diamond cubic Si, Ge_{Si}-N_{i}, charge +1, Cs symmetry, atom: the defect's N, with 3 Si as neighbours / r2SCAN / largest principal self-force constant with all other atoms frozen: 30.0 eV/Å² / on-site IFC (intermediate axis, other atoms fixed): 27.3 eV/Å² / smallest eigenvalue of the on-site force-constant matrix with all other atoms held fixed: 3.56 eV/Å²
4H-SiC (P63mc), interstitial N, 4H polytype, charge +1, C1 but nearly Cs symmetry, atom: the defect's N, with 1 C and 2 Si as neighbours / r2SCAN / largest principal self-force constant with all other atoms frozen: 57.3 eV/Å² / on-site IFC (intermediate axis, other atoms fixed): 30.3 eV/Å² / smallest eigenvalue of the on-site force-constant matrix with all other atoms held fixed: 4.74 eV/Å²